DFT results

Formula, Space group, Theory, Remark, Result, measured
SrTiO3, Imma, r2SCAN, has imaginary modes, ε_∞ 5.65; refractive index n 2.38; Δn 0.003; R (below E_g) 0.166; high-frequency polarizability α_∞ 8.64 Å³ per formula unit; highest polar longitudinal optical phonon frequency 768 cm^-1, "SrTiO3 (Pm-3m): electronic permittivity 6.2 (from n squared); SrTiO3 (cubic, Pm-3m): refractive index 2.409 (at 589 nm, synthetic); SrTiO3 (phase not stated): size of the birefringence 0.001 (single crystal, 99% 18O-substituted, ferroelectric, approximate low-temperature maximum, zero field, rotating analyzer)"
Ba2SrIn2As4, C2/m, r2SCAN and r2SCAN+rVV10, -, ε_∞ 10.5; ionic dielectric constant 9.95; refractive index n 3.25; Δn 0.401; R (below E_g) 0.280; high-frequency polarizability α_∞ 48.8 Å³ per formula unit, -
CaInGaF6, P312, r2SCAN, -, ε_∞ 2.42; ionic dielectric constant 10.1; refractive index n 1.56; Δn 0.007; R (below E_g) 0.047; high-frequency polarizability α_∞ 12.0 Å³ per formula unit, -
Ba2LaInO5, Cmc21, HSE06, -, ε_∞ 3.92; refractive index n 1.98; Δn 0.080; R (below E_g) 0.108; high-frequency polarizability α_∞ 18.6 Å³ per formula unit, -